At the PBEsol level, monoclinic Al3VO6 [Cm] (remark: doubtful: the cell and its end members may not have kept one structure) shows a mixing enthalpy with respect to C2/m Al2O3 and C2/m V2O3 of 64.99 meV per atom.